Computed values

According to r2SCAN, Al on the As site in AlAs (net magnetization 2 μB (q = 0), 1 μB (q = -1)) (remark: such values missed their lab check) has a lattice relaxation energy in charge state 0, starting from the relaxed structure of charge state -1 of 0.26 eV, a Huang–Rhys factor S for relaxation in charge state 0 from the geometry of charge state -1 of 13, a ħΩ (charge 0, 0/-1 configuration coordinate) of 18 meV, a lattice relaxation energy in charge state -1, starting from the relaxed structure of charge state 0 of 0.25 eV, a Huang–Rhys factor S for relaxation in charge state -1 from the geometry of charge state 0 of 13 and a ħΩ (charge -1, 0/-1 configuration coordinate) of 17 meV.